rhombohedral Ca3TeO6 (R3, No. 146), carriers: electrons
functional: a thermal average over PBEsol's bands (fitted to HSE06's)
electron conductivity mass m*c from the HSE06 band structure: 0.591 m_e

rhombohedral TlInO2 (thallium indium oxide) (R-3m, No. 166)
functional: r2SCAN meta-GGA
density: 9.43 g/cm^3
E_compound − E_competing phases: 70 meV atom⁻¹
E_coh per atom: 3.88 eV atom⁻¹

TlBH4 (P4/nmm)
functional: r2SCAN meta-GGA
magnetic moment: 0.00 μ_B/atom

orthorhombic EuCl5 (europium chloride) (Cmmm, No. 65)
functional: time-dependent LDA
main peak position of the TDDFT energy-loss function: 20.5 eV

triclinic Na3VO2F4 (P1, No. 1)
functional: r2SCAN+rVV10
formation enthalpy: -2.90 eV atom⁻¹

tetragonal SnBrF3 (P4/nmm, No. 129)
functional: DD-r2SCANH with spin-orbit coupling
computed energy gap: 4.51 eV

cubic Sc3PbC (scandium lead carbide) (Pm-3m, No. 221)
functional: r2SCAN meta-GGA
cell volume per atom: 18.9 A^3/atom

monoclinic LiMgZn3P3 (lithium magnesium zinc phosphide) (Cm, No. 8)
functional: r2SCAN+rVV10
density: 3.82 g/cm^3
E_compound − E_competing phases: 41 meV atom⁻¹
E_coh per atom: 2.89 eV atom⁻¹

3R-ZrCl2 (R3m)
functional: r2SCAN+rVV10, averaged at 300 K
direction-averaged hole mass: 0.70 m_e

cubic intermetallic LaLuCd2 (Fm-3m, No. 225)
functional: DFT (PBEsol)
logarithmically averaged phonon energy ħω_log: 7.2 meV
London magnetic penetration depth of the defect-free crystal: 78 nm
ξ_clean: 107 nm
superconducting gap variation over the Fermi surface: 76 %
λ⟨ω²⟩: 63 meV²

hexagonal Hf2Zr3S3 (hafnium zirconium sulfide) (P-6m2, No. 187)
functional: r2SCAN meta-GGA
formation enthalpy: -1.36 eV atom⁻¹

monoclinic PN2H (Cc, No. 9)
functional: DD-RSH-CAM
computed energy gap: 7.59 eV

tetragonal YBiTe (yttrium bismuth telluride) (P4/nmm, No. 129)
functional: r2SCAN+rVV10
width of the energy window where the principal components of Re ε differ in sign: 1.39 eV
C*: 9
CIELAB lightness: 65
redness (a*): 2
color coordinate b*: -9
minimum plasma energy over polarizations: 0.90 eV

orthorhombic AlSbO4 (Cmmm, No. 65)
functional: a calculation of effective masses (r2SCAN on HSE06's structure, without spin-orbit coupling)
direction-averaged hole mass: 1.38 m_e
electron effective mass for density of states calculations: 0.324 m_e
effective electron mass mn* in the direction of lowest mass: 0.285 m_e
largest principal value of the conduction-band effective mass tensor: 0.424 m_e
energy of the next band above the CBM at the same k-point, relative to the CBM: 3.65 eV
hole density-of-states effective mass: 1.363 m_e

orthorhombic intermetallic LiBaSn3 (Cmcm, No. 63)
functional: r2SCAN meta-GGA
cell volume per atom: 29.0 A^3/atom

monoclinic Cs3BiBr6
functional: r2SCAN+rVV10
magnetic moment: 0.00 μ_B/atom